Calculated properties

hexagonal V₂CO [P6₃/mmc, #194] by r²SCAN -> density of electronic states g(E) within roughly 0.2 eV on either side of the Fermi level 0.557 states/eV per atom, arithmetic mean of the Voigt and Reuss shear moduli 113.0 GPa, aggregate Young's modulus Y (VRH) 297.6 GPa, elastic constant C11 430.3 GPa, elastic constant C12 195.8 GPa, elastic constant C13 179.4 GPa
tetragonal Ru₂MoNiAl₄ [P4mm, #99] by mTASK -> density of electronic states g(E) within roughly 0.2 eV on either side of the Fermi level 0.506 states/eV per atom